1. RhSnPb (Ima2, no. 46): rev-vdW-DF2 (remark: doubtful: it includes the strain energy of another functional's geometry) E_mix (ref. RhSn2 and RhPb2, both I4/mcm) 11.16 meV/atom